Calculated properties

compound; symmetry; theory; remark; result
CsRbPb2Br6; Pm; r²SCAN+rVV10; -; formation energy -1.44 eV/atom
Sc3IrC4; Immm; r2SCAN; -; "highest vibration at Γ, without the longitudinal shift 1089 cm⁻¹; lowest optical vibration 177 cm⁻¹; root-mean-square frequency of the vibrations 470 cm⁻¹"
TlScOF₂; P4/mmm; r2SCAN; without LO-TO splitting; highest zone-center phonon frequency 395 cm-1
V₂Pd intermetallic; Fmmm; r2SCAN; -; volume 13.7 Å³/atom
LiPdGa₂ intermetallic; Fm-3m; PBEsol with the coupling to phonons; -; Sommerfeld coefficient γ 2.90 mJ/(mol K²)
Sr2Ca2SnSe5; C2; HSE06; -; calculated least direct gap 2.37 eV
spinel magnesium indium selenide; -; a fit to the RPA's screening (on r²SCAN's bands); -; inverse range of the screening 1.20 Å⁻¹
lithium lanthanum fluoride (LiLaF₄); I-4; r2SCAN; -; net magnetic moment 0.00 μB/atom
sodium calcium antimonide (NaCaSb); F-43m; G₀W₀@r²SCAN; -; "least direct gap by G0W0 from r2SCAN 2.91 eV; excess of the least direct gap over the band gap by G0W0 from r2SCAN 0.17 eV"
K2AuSb; Cmcm; r²SCAN+rVV10; -; volume 32.9 Å³/atom
NaIn₂Bi intermetallic; Fm-3m; r2SCAN; -; "density 6.59 g/cm³; cohesive energy 2.16 eV/atom; states at Fermi level 0.154 per eV per atom"
Ca₂SnSbI₅; P3m1; r²SCAN+rVV10; -; volume 40.1 Å³/atom